{"formula": "Ag2 Cr2 S6 V1", "sg": "C2/m, No. 12", "xc": "DFT-r2SCAN", "Curie-Weiss temperature θCW [K]": 166}
{"formula": "Cu4 Y3 Zr1", "sg": "P4/mmm, No. 123", "xc": "DFT-r2SCAN", "Curie-Weiss temperature θCW [K]": 63}